First-principles data

CuSmO$_2$ [R$\bar{3}$m] by r2SCAN+U+rVV10 → bulk modulus 124 GPa
Al$_7$Cu$_{16}$Er$_6$ [Fm$\bar{3}$m] by r2SCAN meta-GGA → bulk modulus 106 GPa
Mg$_4$Sr$_3$Ge$_4$ [Immm] by r2SCAN+rVV10 → bulk modulus 50 GPa
SrLuCuSe3 [Cmcm] by r2SCAN meta-GGA → bulk modulus 54 GPa
ZnTeO$_4$ [P2/c] by r2SCAN meta-GGA → bulk modulus 148 GPa
CuGeAsTe [R3m] by r2SCAN+rVV10 → bulk modulus 66 GPa
Cu$_2$Mg [Cmcm] by r2SCAN+rVV10 → bulk modulus 98 GPa [experiment: Cu2Mg (phase not stated): bulk modulus 89.5 GPa (single crystal, 80 K, adiabatic, from single-crystal elastic constants)]
BaLaCuSe3 [Pnma] by r2SCAN meta-GGA → bulk modulus 43 GPa